Simulation summary

[HISS] V_O near the orthorhombic Hf0.5Zr0.5O2(100)/amorphous Al2O3 interface, d = 5.1 Å from interface 2 into a-Al2O3, local coordination 3 × Al (remark: one site in one model; a metastable level in HSE06; a lower structure may be missing; the same calculation in HSE06 missed its lab check): Fermi energy, from the orthorhombic Hf0.5Zr0.5O2 VBM, at which charge states +2 and +1 are equally stable = 4.09 eV
[TASK] oxygen interstitial near the interface between orthorhombic Hf0.5Zr0.5O2(100) and amorphous SiO2, located 0.8 Å inside the amorphous SiO2 layer from interface 2, coordinated by 1 O + 1 Si at charge +2 and by 1 Hf + 2 Si at charge -2 (remark: one site in one model; not converged with the cell's size; the same calculation in HSE06 missed its lab check): Fermi energy, from the orthorhombic Hf0.5Zr0.5O2 VBM, at which charge states 0 and -2 are equally stable = 2.15 eV